First-principles data

Crystal & Symmetry & Method & Frequency of the lowest Γ-point optical mode (negative values denote imaginary frequencies) [cm^-1] \\
\hline
Hf2Ti5IrSi8 & Pm, monoclinic & PET-OMat-S (machine-learned potential) & 62.92 \\